a free-standing (100) slab of polar orthorhombic (Pca21) ZrO2 with 6 cation layers (clean 1×2 slab, polar direction c, 1 V_O and 2 substitutional Ga on Zr sites per 51 Å² cell, dopants in cation layer 2 (surface = 1)) was studied in r2SCAN on r2SCAN+rVV10 geometries (remark: the same calculation in r2SCAN+rVV10 missed its lab check; includes the doped film's leaving its phase; the doped film is only metastable with the dopants in the middle), where its segregation energy from the film's middle (negative if favorable) equals -0.636 eV per Ga.